Simulation summary

| Formula | Symmetry | Method | Remark | Hole eff. mass (directional harmonic avg.) [mₑ] |
|---|---|---|---|---|
| tantalum pentoxide (Ta2O5) | Pmmn | rev-vdW-DF2 | - | 2.180 |
| CaSrTi2O6 | Pmm2 | PBE+U | doubtful | 1.168 |